First-principles data

At the OFR2 level, Ca<sub>4</sub>AuGa<sub>3</sub> intermetallic [Pmm2, orthorhombic] shows an electronic DOS in a window of about ±0.4 eV centered on the Fermi energy of 0.647 states/eV per atom.

At the DFT (PBEsol) level, Y<sub>3</sub>Ru<sub>2</sub>In intermetallic [P4/mmm, tetragonal] shows a ΔH<sub>f</sub> of -0.39 eV per atom.

At the r2SCAN meta-GGA level, the neutral point defect V<sub>Se</sub> (site 5 of 6) in Ga<sub>5</sub>In<sub>3</sub>Se<sub>6</sub>S<sub>2</sub> [Pm, monoclinic] (relative to the pure elements, supercell of 32 atoms) (remark: doubtful: it includes the strain energy of another functional's geometry) shows a defect formation energy of 2.13 eV.

At the r2SCAN+SOC level, a (11-20)-oriented surface of BaSr<sub>2</sub>Mg<sub>2</sub>In<sub>2</sub> intermetallic [R-3m, rhombohedral] (13.0 Å slab) (remark: doubtful: it includes the strain energy of another functional's geometry) shows a γ<sub>surf</sub> of 0.68 J m-2.

At the r2SCAN+SOC level, the point defect Pt<sub>Cu</sub> in stannite-type ZnCu<sub>2</sub>GeTe<sub>4</sub> (1-in-10 replacement) shows a substitutional energy of 0.75 eV.

According to r2SCAN meta-GGA, Ba<sub>2</sub>MgBi<sub>2</sub> intermetallic [Cmc2<sub>1</sub>, orthorhombic] has a volume of 40.6 A^3/atom.

At the r2SCAN meta-GGA level, Ga<sub>4</sub>InNAs<sub>4</sub> [Cm, monoclinic] shows a length of lattice vector a of 6.786 angstrom, a lattice constant b of 3.918 angstrom and a lattice constant c of 16.11 angstrom.

At the HSE06 hybrid DFT level, a neutral Cl vacancy in Ba3In2O5Cl2 [I4/mmm] (24-atom cell) (remark: doubtful) shows a total magnetization of the cell of 0.500 μB and a maximum site-projected spin moment of 0.037 μB.

At the evGW@r2SCAN level, weberite (Na2MgAlF7) shows a calculated largest E<sub>g</sub> near the Fermi energy of 12.83 eV and a calculated ε(lowest unoccupied) − ε(highest occupied) of 12.83 eV.

According to HSE06 hybrid DFT, the neutral point defect V<sub>La</sub> (next to 3 Bi and 3 Te) in Bi<sub>4</sub>La<sub>8</sub>SbTe<sub>3</sub> [R-3m, rhombohedral] (calculated in a cell of 32 atoms) has an electronic DOS in a window of about ±0.4 eV centered on the Fermi energy of 0.240 states/eV per atom.

At the DFT (PBEsol) level, Cr substituting for Mn in MnFe3N4 [I-42m] (1 in 4) shows a substitutional energy of -0.09 eV.

At the r2SCAN meta-GGA level, the point defect Au<sub>Pd</sub> in MnFe<sub>2</sub>Pd<sub>2</sub>Ni<sub>7</sub> intermetallic [P-4m2, tetragonal] (1-in-8 replacement) shows a length of lattice vector a of 3.620 angstrom, a lattice constant c of 10.86 angstrom, an avg. dopant–NN distance (12 neighbors) of 2.608 angstrom and an atomic volume change ΔΩ/Ω<sub>0</sub> of 0.394 %.

According to r2SCAN meta-GGA, substitutional palladium on the cobalt site (Pd_Co) in WMoIr3Co3 [P-6m2, #187] (substituted fraction x = 1/9) has an electronic DOS in a window of about ±0.4 eV centered on the Fermi energy of 0.550 states/eV per atom, a spin polarisation of the electronic states near the Fermi level of -0.71 %, a total magnetization of the cell of 10.55 μB and a maximum site-projected spin moment of 1.603 μB.

At the PET-MAD-S 1.6 (machine-learned potential) level, Hf2ZnC [R-3m] shows a G<sub>H</sub> of 89.20 GPa, a Hill-averaged Young's modulus of 214.2 GPa, an elastic constant C<sub>11</sub> of 284.6 GPa, an elastic constant C<sub>12</sub> of 49.21 GPa, an elastic constant C<sub>13</sub> of 56.64 GPa and an elastic constant C<sub>33</sub> of 193.6 GPa.

At the r2SCAN meta-GGA level, the neutral point defect V<sub>Al</sub> (site 2 of 3) in gallium aluminum arsenide (GaAlAs<sub>2</sub>) [P1, triclinic] (relative to the pure elements, supercell of 24 atoms) (remark: doubtful: it includes the strain energy of another functional's geometry) shows a defect formation energy of 4.27 eV.

According to MACE-MPA-0 (machine-learned potential), manganese cobalt boride (Mn<sub>2</sub>CoB<sub>2</sub>) [Cmmm, orthorhombic] has a bulk modulus K of 177 GPa.

At the DFT (PBEsol) level, the (10-10) surface of GaAl2P3 [P31m] (5.8 Å film) shows an IP of 5.75 eV.

According to DFT-LDA, a (101)-oriented surface of calcium tantalum germanide (CaTaGe) [P4/nmm, tetragonal] (7.2 Å slab) has a work function φ of 2.76 eV.

According to HSE06 hybrid DFT, the neutral point defect C<sub>i</sub> in Ca<sub>6</sub>Zn<sub>5</sub>Sn intermetallic [Immm, orthorhombic] (relative to the pure elements, supercell of 24 atoms) (remark: doubtful: it includes the strain energy of another functional's geometry) has a defect formation energy of 1.30 eV.

At the MS1 level, Ge substituting for Si in Ta5B2Si [Fmmm] (1 in 4) shows an electronic DOS in a window of about ±0.4 eV centered on the Fermi energy of 0.330 states/eV per atom.

According to SevenNet-0+D3(BJ) (machine-learned potential), AuAgBa<sub>4</sub>O<sub>4</sub>F<sub>2</sub> [C2/m, monoclinic] has a S-wave velocity of the polycrystalline material of 1.237 km/s and a Debye temperature from elastic wave velocities of 146.4 K.

At the DFT (PBEsol) level, the point defect Cu<sub>Pd</sub> in Pd<sub>3</sub>In intermetallic [Pm-3m, cubic] (1-in-24 replacement) shows a length of lattice vector a of 3.963 angstrom, an avg. dopant–NN distance (12 neighbors) of 2.773 angstrom and an atomic volume change ΔΩ/Ω<sub>0</sub> of -0.495 %.

At the mBEEF level, ZrSHCl [R3m] shows a harmonic average of the effective mass of holes over crystal directions of 0.933 mₑ.

According to GAM, a (10-10)-oriented surface of ytterbium gold indium germanide (Yb<sub>3</sub>AuIn<sub>3</sub>Ge<sub>2</sub>) [P-62m, hexagonal] (6.3 Å slab) has an electronic DOS in a window of about ±0.2 eV centered on the Fermi energy of 0.941 states/eV per atom.